Computed values

Crystal & Symmetry & System & Method & Remark & Surface energy [J/m2] \\
\hline
LaAgO & P4/nmm & (100) surface plane, 10.0 Å film & DFT (LDA) & doubtful: it includes the strain energy of another functional's geometry & 0.73 \\
LaY5Al4 & P4/mmm & (110) surface, 7.5 Å film & DFT-PBEsol & doubtful: the cell's symmetry or starting geometry may have kept it from a lower structure & 1.19 \\
LaPdGa2Si & Imm2 & (100) surface, 6.3 Å film & r2SCAN+SOC & - & 1.23 \\
Ti2Al5 & C2/m & (100) surface plane, 17.0 Å film & DFT (LDA) & doubtful: it includes the strain energy of another functional's geometry & 2.00 \\